DFT results

1. CaFe2Si2 (I4/mmm), (103) surface: DFT-r2SCAN work function φ 3.77 eV
2. CuGaAlPN4 (I-4): DFT-r2SCAN mean atomic volume 10.2 Å³ per atom
3. scandium magnesium silicide (ScMg2Si2) (C2/m, monoclinic): DFT-r2SCAN net spin moment 0.00 μB/atom
4. ordered Ta0.5Nb0.5Ru (I4/mmm, tetragonal): DFT-r2SCAN K_0 260 GPa
5. calcium nickel selenide (CaNi3Se4) (R-3m, rhombohedral): DFT-r2SCAN E_form -0.64 eV per atom
6. zirconium tantalum nitride (ZrTaN3) (P6/mmm, hexagonal): DFT-r2SCAN mean atomic volume 15.1 Å³ per atom
7. CaCd2Cl6 (C2/m): DFT-r2SCAN E_form -1.82 eV per atom
8. strontium lanthanum oxide (Sr2LaO3) (P-3m1, trigonal): DFT-r2SCAN mean atomic volume 17.1 Å³ per atom
9. InGa3Se6 (Cmc21): r2SCAN+rVV10 mean atomic volume 25.3 Å³ per atom
10. Fe4CoBe20Al5 (I-4): DFT-r2SCAN max. atomic moment 1.76 μ_B, volume magnetization μ_0M 0.00 T, unsigned degree of spin polarisation at E_F 0.00 %
11. calcium copper oxide (CaCu4O3) (Pmmm, orthorhombic): DFT-r2SCAN max. atomic moment 0.46 μ_B, volume magnetization μ_0M 0.00 T, unsigned degree of spin polarisation at E_F 0.00 %, energy gain of the FM state over the most stable alternative spin configuration -44 meV per magnetic atom
12. P3O7 (Pnma, orthorhombic): DFT-HSE06 theoretical E_gap 6.46 eV
13. HfAuIn intermetallic (F-43m, cubic): DFT-r2SCAN net spin moment 0.00 μB/atom
14. Na4RuO4 (I4/m): DFT-r2SCAN shear modulus 31 GPa, Young modulus 78 GPa
15. TiV4W3 intermetallic (P-4m2, tetragonal): DFT-r2SCAN net spin moment 0.32 μB/atom
16. Al6Ni4Y3Ca3O24 (R-3c, rhombohedral): DFT-r2SCAN E_form -2.73 eV per atom